First-principles data

| Crystal | Symmetry | Method | Result |
|---|---|---|---|
| CdSiF6 | Fm-3m | r²SCAN | mean atomic volume 15 Å³/atom |
| monoclinic BOF | P2₁, No. 4 | r2SCAN+rVV10 | volumetric mass density 2.29 g/cm^3; energy above the lowest-energy combination of other phases 23 meV per atom; cohesive energy (E_coh) 6.10 eV per atom |
| orthorhombic Hf₂Co₃Si₄ | Cmce, No. 64 | r²SCAN | volumetric mass density 9.15 g/cm^3; energy above the lowest-energy combination of other phases 4 meV per atom; cohesive energy (E_coh) 5.76 eV per atom; N(EF) 0.45 per eV per atom |
| Ti2Co3AlSn | R3m | PBE | net magnetic moment μ 0.0 μB per atom |
| hexagonal LaPd₅ | P6/mmm, No. 191 | r²SCAN | formation energy -0.6 eV per atom |
| V2FeBe3 | P63/mmc | r²SCAN | volumetric mass density 4.91 g/cm^3; cohesive energy (E_coh) 4.38 eV per atom; N(EF) 0.39 per eV per atom |
| hexagonal Ba(OH)₂ | P6₃mc, No. 186 | r2SCAN+rVV10 | net magnetic moment μ 0.0 μB per atom |
| Li2WAl | P4/nmm | r²SCAN | volumetric mass density 5.39 g/cm^3; energy above the lowest-energy combination of other phases 99 meV per atom; cohesive energy (E_coh) 3.70 eV per atom; N(EF) 0.48 per eV per atom |